Q: What does r2SCAN-L give for a neutral Si vacancy (site 2 of 2) in Ti2Si (P31m) (27-atom cell, Si-rich) (remark: doubtful: it includes the strain energy of another functional's geometry)?
A: The E<sub>f</sub> is 3.50 eV.

Q: What does DFT-HSE06 give for Sn<sub>Si</sub> in YAu<sub>2</sub>Si<sub>2</sub> (I4/mmm) (sublattice concentration 1/10) (remark: doubtful: it includes the strain energy of another functional's geometry)?
A: The substitutional energy is 0.59 eV.

Task: estimate the DFT-PBEsol result for YFe<sub>2</sub>CoC (P4/mmm).
Answer: mean atomic volume 11.6 Å³ per atom

Q: What does DFT-HSE06 give for the (11-20) NbPtCu surface (P-6m2) (6.5 Å thick film)?
A: The N(E) within ~0.2 eV of E<sub>F</sub> is 0.589 states/eV per atom.

Task: estimate the DFT-r2SCAN result for the (110) La<sub>4</sub>SbSe<sub>2</sub>S surface (Imma) (9.1 Å thick film).
Answer: work function 2.59 eV

Task: estimate the HSE12 result for the (100) Hg<sub>3</sub>Zn<sub>2</sub>Te<sub>5</sub> surface (Imm2) (8.9 Å thick film) (remark: doubtful: it includes the strain energy of another functional's geometry).
Answer: surface energy σ 0.17 J m-2

Task: estimate the DFT-PBEsol result for CdGa<sub>2</sub>SnO<sub>6</sub> (C2/c).
Answer: lowest optical phonon frequency at Γ (imaginary shown as negative) 61.30 1/cm

Q: What does r2SCAN-L give for TiNb<sub>2</sub>Si<sub>2</sub> (P4/mbm)?
A: The N(E) within ~0.4 eV of E<sub>F</sub> is 0.368 states/eV per atom.

Task: estimate the r2SCAN+SOC result for Au<sub>Pt</sub> in Nb<sub>7</sub>Pt (R-3m) (sublattice concentration 1/4).
Answer: N(E) within ~0.4 eV of E<sub>F</sub> 0.794 states/eV per atom

Task: estimate the DFT (LDA) result for the (100) TlGaSe<sub>2</sub> surface (I4/mcm) (11.9 Å thick film) (remark: doubtful: it includes the strain energy of another functional's geometry).
Answer: surface energy σ 0.27 J m-2

Q: What does GAM give for K<sub>2</sub>TiRuO<sub>6</sub> (Fm-3m)?
A: The N(E) within ~0.4 eV of E<sub>F</sub> is 0.451 states/eV per atom.

Task: estimate the DFT-PBEsol result for the (010) HfCoAs surface (Pnma) (9.4 Å thick film).
Answer: calculated band-gap energy 0.00 eV

Task: estimate the DFT-HSE06 result for the (010) In<sub>3</sub>Ga<sub>2</sub>P<sub>2</sub>As<sub>3</sub> surface (Cm) (4.1 Å thick film).
Answer: CBM depth below vacuum 3.35 eV

Q: What does HSEsol give for Sc<sub>2</sub>HfN<sub>3</sub> (P-3m1)?
A: The N(E) within ~0.4 eV of E<sub>F</sub> is 0.142 states/eV per atom.

Q: What does r2SCAN+rVV10 give for P<sub>S</sub> (next to 3 Cd and 1 Mn) in Cd<sub>4</sub>MnS<sub>5</sub> (I-4) (sublattice concentration 1/15)?
A: The total spin magnetic moment of the cell is 14 μ_B and the largest on-site spin moment is 4.342 μ_B.

Q: What does DFT-r2SCAN give for CuFeSe<sub>2</sub> (P-42m)?
A: The N(E) within ~0.4 eV of E<sub>F</sub> is 0.180 states/eV per atom and the largest on-site spin moment is 3.439 μ_B.

Task: estimate the DFT-r2SCAN result for Al<sub>Fe</sub> (q = 0) (site 4 of 4) in TaNb<sub>2</sub>Fe<sub>8</sub>Al (P3m1) (36-atom supercell, referenced to the pure elements).
Answer: E<sub>f</sub> -0.38 eV

Task: estimate the DFT-PBEsol result for ScZr<sub>2</sub>P (Cmcm).
Answer: mean atomic volume 19.3 Å³ per atom

Q: What does DFT-HSE06 give for the (100) SrRh<sub>2</sub>As<sub>2</sub> surface (P2<sub>1</sub>/c) (8.4 Å thick film)?
A: The work function is 4.09 eV.

Q: What does r2SCAN+D4 give for the (001) LaCuO<sub>3</sub> surface (P2<sub>1</sub>/c) (12.5 Å thick film)?
A: The surface energy σ is 1.01 J m-2.

Q: What does DFT-r2SCAN give for tetragonal Ca₂CuAgTe₂F₂ (No. 115)?
A: The mean atomic volume is 19.9 Å³ per atom.

Task: estimate the PET-OMat-S (machine-learned potential) result for SnSi<sub>3</sub>CGe<sub>3</sub> (R3m) (remark: without LO-TO splitting).
Answer: maximum zone-center phonon frequency (no LO-TO splitting) 704 1/cm

Q: What does DFT-PBEsol give for the (100) surface of LaNi2BiAs (P4/nmm) (6.6 Å film) (remark: doubtful: the cells may differ in a second way, such as a distortion that only some of them made, so their differences needn't come from the stated change)?
A: The surface energy σ is 1.03 J m-2.

Task: estimate the PBEsol0 result for Mg<sub>25</sub>Sn<sub>2</sub>Te<sub>27</sub> (Imm2) (middle pair) (remark: doubtful: it includes the strain energy of another functional's geometry).
Answer: pair interaction energy E<sub>int</sub> (negative values indicate attraction) -0.058 eV